Ge_Hf near the a-HfO2/a-SiO2 interface, 0.1 Å from interface 2 in a-HfO2, coordinated by 7 O
functional: TASK
remark: one site in one model; includes a wider rearrangement of the stack; not converged with the cell's size; the same calculation in HSE06 missed its lab check
trap energy E_T − E_V for the 0/-2 transition, with respect to the a-HfO2 valence band: 2.78 eV

Cu(CH3N(CH2)CH2CH(CH3)O) adsorbed on Al/Cu-terminated θ-CuAl2(101)
functional: rev-vdW-DF2
remark: this method missed its lab check; the surface itself rearranges
formation energy referenced to solid Cu and gas-phase CH4, NH3, H2O and H2: 3.08 eV

cubic yttrium oxide, (Ca(Y)–H(i)) defect complex, ground-state structure at each charge state q
functional: hybrid DFT (HSE06)
remark: the supercell may bias an open shell's anisotropy; not checked against measurements
lowest of the three principal elastic dipole components, charge +1, Fermi level pinned to the VBM (positive = lattice dilation): 3.8 eV
middle eigenvalue of the elastic dipole tensor, charge state +1, E_F at the valence band maximum (positive for lattice expansion): 4.1 eV
highest principal component of the elastic dipole tensor, P_max (charge state +1, Fermi level at the valence band maximum, positive for expansion of the host): 9.5 eV

fluorinated monoclinic HfO2(001) surface with 7.6 bridging F atoms per nm², C atom (in C5HF6O2; bonded to H and 2 C) of reacted hexafluoroacetylacetone (enol) (split into C5HF6O2 (on Hf) and H (on O)), 0.95 nm⁻² coverage
functional: r2SCAN on r2SCAN+rVV10 geometries
remark: one of several forms of this termination; the surface is metastable, as it has a lower form; other products may be lower
ground-state q_Bader(C): 0.12 e
Bader charge of C with the core hole (hole charge included): -1.21 e
extra electrons in the adsorbate's Bader volumes with the core hole relative to the ground state (overestimate of charge transfer): 0.15

sublimation Al2(C4H11OSi)2(CH2SiMe3)4(s) → Al2(C4H11OSi)2(CH2SiMe3)4(g) (C4H11OSi has SMILES C[Si](C)(C)C[O-], CH2SiMe3 has SMILES C[Si](C)(C)[CH2-]), molecular crystal, SG P-1, 2 f.u./primitive cell, hypothetical packing modeled on the Ga analog
functional: PBE0-D4//rev-vdW-DF2
remark: the same calculation in rev-vdW-DF2 missed its lab check on differences between like compounds
electronic sublimation energy (no vibrational corrections): 146.2 kJ mol⁻¹
sublimation enthalpy ΔH_sub at 298 K: 142.8 kJ mol⁻¹
D4 vdW part of the vibrationless sublimation energy: 176.4 kJ mol⁻¹

reaction Ru(hfac)2(CO)2* → Ru(CF3C(O)CC(CF3)O)(hfac)(CO)2* + H* on Ru(0001) precovered with 13.2 Al per nm², 1.59 nm² cell, hfac: hexafluoroacetylacetonate
functional: harmonic transition-state theory on rev-vdW-DF2
remark: this method missed its lab check on clean surfaces' barriers; the barrier may be too high, as the path starts above the reactants' lowest state; the surface itself rearranges; the layer rearranges into a higher form than its reference, and a lower one may exist; the search may have missed a lower arrangement of the layer; may be too fast, as any rise to the separated fragments isn't counted
base-10 logarithm of the reactive sticking coefficient at 300 °C: 0.0

zinc-blende GaAs (space group F-43m), Sn on Ga's site next to a vacancy of As, charge 0
functional: DFT (r2SCAN)
remark: such values missed their lab check, which had only other elements; one k-point can split like atoms by about 0.3 eV
mean initial-state Ga 2p binding energy shift of 2 atoms at 2.7 Å from the defect centre, relative to the pristine crystal: 0.31 eV
ΔE_B(Ga 2p) w.r.t. perfect bulk (initial-state approx., 1 atom, 3.2 Å from defect center): 0.70 eV
mean initial-state Ga 2p binding energy shift of 2 atoms at 4.2 Å from the defect centre, relative to the pristine crystal: -0.05 eV
mean initial-state Ga 2p binding energy shift of 2 atoms at 4.3 Å from the defect centre, relative to the pristine crystal: 0.00 eV
ΔE_B(Ga 2p) w.r.t. perfect bulk (initial-state approx., 1 atom, 5.1 Å from defect center): -0.20 eV
ΔE_B(Ga 2p) w.r.t. perfect bulk (initial-state approx., 1 atom, 5.7 Å from defect center): -0.17 eV

hydroxylated α-cristobalite SiO2(101) (single silanols, 4.9 OH/nm²), band of the Si-O stretch of OH bonded to Si (the lower in wavenumber of 2 such; one mode per cell) at the reacting site after the step Zn-O-H* + HfCl4 → Zn-O-HfCl3* + HCl (earlier: ZnMe2 binds at O-H and loses Me as CH4, then H2O replaces the grafted group's Me with OH, releasing CH4), cell area 1.6 nm²
functional: r2SCAN+rVV10
remark: not checked against measurements; the product may have lower forms
surface-normal component of the infrared intensity per cell: 49 km/mol